Calculated properties

G0W0@PBEsol run on Fe2CoNi intermetallic [P2/m] finished: lifetime of electrons at 2 eV by G0W0 from PBEsol = 2.5 fs, inelastic mean free path of electrons at 2 eV by G0W0 from PBEsol = 1.6 nm, inelastic mean free path of electrons at 5 eV by G0W0 from PBEsol = 1.0 nm, lifetime of holes at 2 eV by G0W0 from PBEsol = 3.8 fs, inelastic mean free path of holes at 2 eV by G0W0 from PBEsol = 0.5 nm, ratio of majority to minority electrons' paths at 2 eV by G0W0 from PBEsol = 19.1